Calculated properties

With r²SCAN+rVV10, we obtain for UHg3Se2Cl6 in C2/m a volume of 28.7 A^3/atom.
With r²SCAN, we obtain for MgNi4Si6 in I-42m an interband imaginary permittivity ε″ at 3 eV of 18 and an interband imaginary permittivity ε″ at 5 eV of 10.
With r²SCAN, we obtain for Sc6Co2Ga in Immm a volume of 19.3 A^3/atom.
Calculations on caesium pyrosulfate (Cs$_{2}$S$_{2}$O$_{7}$) in C2/c with r²SCAN yield a nearest-neighbour bond length d(S–O) of 1.45 Å and a nearest-neighbour bond length d(Cs–O) of 3.05 Å.
Calculations on tetragonal yttrium oxychloride with r²SCAN shifted to the HSE06 gap yield a lowest photon energy with direct absorption coefficient α$_{dir}$ ≥ 1 μm⁻¹ of 6.93 eV, a calculated blueshift of the absorption onset from the bandgap of 0.43 eV, a lowest photon energy with direct absorption coefficient α$_{dir}$ ≥ 10 μm⁻¹ of 7.19 eV, an α$_{dir}$(589 nm) of 0.00 per μm and an ideal solar cell efficiency for a 0.5 μm thick absorber with direct absorption only of 0.0 %.
With r²SCAN shifted to the HSE06 gap, we obtain for NaGa(SO$_{4}$)$_{2}$ in C2/m a zero-frequency electronic refractive index of 1.61, an electronic dielectric constant of 2.58, a n at 589 nm of 1.62, an optical anisotropy Δn in the long-wavelength limit of 0.024, a Δn at 589 nm of 0.026 and a ν$_{d}$ of 78.
Calculations on Fe$_{3}$GaAs in P-6m2 with r²SCAN yield a R(450 nm) of 50 %, a R(550 nm) of 54 %, a R(633 nm) of 55 % and a R(650 nm) of 55 %.
With r²SCAN+rVV10, we obtain for C$_{17}$H$_{13}$IN$_{2}$O$_{2}$Pd in P-1 an average net Bader charge per N atom of -1.29 e, an average net Bader charge per H atom of 0.13 e, an average net Bader charge per Pd atom of 0.48 e, an average net Bader charge per C atom of 0.19 e, an average net Bader charge per O atom of -1.21 e and an average net Bader charge per I atom of -0.41 e.
With r²SCAN, we obtain for Tl$_{6}$TeO$_{12}$ in R-3 a hydrostatic bulk modulus of 136 GPa.
With r²SCAN, we obtain for Y$_{3}$MgAgAu$_{2}$Al$_{2}$ in Amm2 an interband imaginary permittivity ε″ at 3 eV of 12 and an interband imaginary permittivity ε″ at 5 eV of 6.5.
Calculations on MgV3O4F4 in Pm with r²SCAN+U yield an effective electron mass in the b direction of 4.8 m_0 and an electron m* (∥ a) of 5.7 m_0.
Calculations on CaMg5Ni2 in Immm with r²SCAN yield a spectral extent of optical hyperbolicity of 0.00 eV and an average interband contribution to Im(ε) in the 800–2500 nm range of 35.